DFT results

Q: What does DFT-r2SCAN give for Zn2TeSe (I-42d)?
A: The density is 5.49 g/cm³, the energy above competing phases is 15 meV/atom and the cohesive energy is 2.63 eV/atom.

Task: estimate the strained cells' stresses (r2SCAN+rVV10) result for Li2PtO2 (Immm).
Answer: longitudinal modulus, as AMSET was given it 171 GPa

Task: estimate the r2SCAN+rVV10 result for Zr8C4N3 (C2/m).
Answer: width of the hyperbolic range of photon energy 0.00 eV, chroma C* 14, lightness L* 73, redness a* 2, yellowness b* 13 and least plasma energy over polarisations 3.42 eV

Task: estimate the DFT-r2SCAN result for VMoB2 (Amm2).
Answer: volume 9.7 Å³/atom

Q: What does DFT-r2SCAN give for the (023) surface of Dy4GaS2 (Cmcm)?
A: The surface energy is 1.04 J/m2.

Q: What does r2SCAN, of the electrons alone, at long wavelengths give for Sr2ZnSbP (Cmc21)?
A: The birefringence is 0.340 and the refractive index is 2.937.

Q: What does r2SCAN+U give for Ni2MnTi3(AsO4)6 (R3)?
A: The bulk modulus is 109 GPa.

Q: What does r2SCAN+rVV10 give for HfTa2Te6 (C2/m)?
A: The spin polarisation of the current, negative for the minority spin is -14 %, the root-mean-square Fermi velocity is 4.17 10⁵ m/s, the lowest plasma frequency of any direction is 1.29 eV, the resistivity times mean free path is 27.1 10⁻¹⁶ Ω m², the resistivity times mean free path, along the best axis is 18.2 10⁻¹⁶ Ω m² and the resistivity times mean free path, along the worst axis is 101.5 10⁻¹⁶ Ω m².

Q: What does DFT-r2SCAN give for chalcopyrite CuGaSe2?
A: The theoretical Kane energy of the transition across the least direct gap is 2.17 eV.

Task: estimate the DFT-r2SCAN result for chalcopyrite CuAlS2 (I-42d).
Answer: theoretical Kane energy of the transition across the least direct gap 1.27 eV

Task: estimate the DFT-HSE06 result for BaTiSi3O9 (P-6c2).
Answer: theoretical least direct gap 5.11 eV and theoretical band gap with spin-orbit coupling 5.08 eV

Q: What does DFT-r2SCAN give for Sc5Zr4N10 (C2/m)?
A: The contrast of the reflectance between polarisations at 633 nm is 4 points, the mean ε2 of the transitions between bands from 800 to 2500 nm is 3.53, the mean absorption of a small sphere in water from 700 to 1350 nm is 8.9 μm² per μm³ and the mean absorption of a small sphere in water from 400 to 700 nm is 7.4 μm² per μm³.